PBEsol on r²SCAN geometries run on MoN in Pnma, Sc diffusion via vacancies, on Mo's site, paired with a vacancy of Mo, axes b < c < a (remark: the same calculation in r2SCAN missed its lab check; the perfect host can distort, which makes this less sure; a structure wasn't relaxed in its final electronic state) finished: activation energy of diffusion at a fixed vacancy concentration = 2.85 eV
RPBE on r²SCAN geometries run on AlRu in Pm-3m, vanadium diffusion via vacancies, starting from V on Ru's site and a vacancy of Ru, whose lowest pair has V moved to Al's site (remark: the same calculation in r2SCAN missed its lab check; an upper bound) finished: activation energy of diffusion at a fixed vacancy concentration = 1.51 eV
DFT-r2SCAN run on AlSc in Pm-3m, Ir diffusion via vacancies, on Al's site, paired with a vacancy of Al (remark: this method missed its lab check; the whole cell distorts, so it may depend on the cell's size; an upper bound) finished: activation energy of diffusion at a fixed vacancy concentration = 2.57 eV
RPBE on r²SCAN geometries run on Mo2C in Pbcn, Rh diffusion via vacancies, on Mo's site, paired with a vacancy of Mo, axes a < c < b (remark: the same calculation in r2SCAN missed its lab check) finished: activation energy of diffusion at a fixed vacancy concentration = 2.32 eV
optB86b-vdW on r²SCAN geometries run on TiRu in Pm-3m, Ge diffusion via vacancies, on Ti's site, paired with a vacancy of Ti (remark: the same calculation in r2SCAN missed its lab check; an upper bound) finished: activation energy of diffusion at a fixed vacancy concentration = 2.66 eV